First-principles data

r²SCAN+rVV10 predicts that (001)-oriented polar orthorhombic Hf0.5Zr0.5O2 (space group Pca2_1) between short-circuited (110)-oriented molybdenum electrodes (8 cation planes thick, ordered alloy, bcc Mo strained to fit the film, abrupt single-domain model, polarization counted from cubic fluorite, with Ta in place of all the outermost cations and 1/2 O added for each outermost cation at its top interface, polarized toward the top interface, at the interface that the polarization points toward) (remark: not checked against measurements) has a surface density of contacts between the film's O and the electrode's Mo of 17.7 per nm², a shortest contact distance between film O and electrode Mo atoms of 2.10 angstrom, a mean separation of film O and electrode Mo atoms in contact across the interface of 2.24 angstrom, a surface density of contacts between the film's Ta and the electrode's Mo of 27.8 per nm², a shortest contact distance between film Ta and electrode Mo atoms of 2.70 angstrom and a mean separation of film Ta and electrode Mo atoms in contact across the interface of 3.20 angstrom.